{"compound": "AlIn₂Ga₂As₅", "space_group": "No. 8", "method": "r2SCAN", "electron effective mass [m_0]": 0.05}
{"compound": "BaTiV₂O₈", "space_group": "No. 12", "method": "r2SCAN", "electron effective mass [m_0]": 1.12}
{"compound": "Ca₂Zn₃STe₄", "space_group": "No. 160", "method": "PBEsol", "electron effective mass [m_0]": 0.13}
{"compound": "Cd₄SSe₂Te", "space_group": "No. 115", "method": "GLLB-SC", "electron effective mass [m_0]": 0.10}
{"compound": "GaB₂N₂P", "space_group": "No. 119", "method": "LDA", "electron effective mass [m_0]": 0.40}
{"compound": "Cd₆S₄TeSe", "space_group": "No. 8", "method": "r2SCAN", "electron effective mass [m_0]": 0.13}
{"compound": "Pb₂Cd₂SSe₃", "space_group": "No. 6", "method": "PBEsol", "remark": "doubtful", "electron effective mass [m_0]": 0.20}
{"compound": "SrFe₂O₆", "space_group": "No. 162", "method": "LDA+U", "remark": "not the ground state", "electron effective mass [m_0]": 1.34}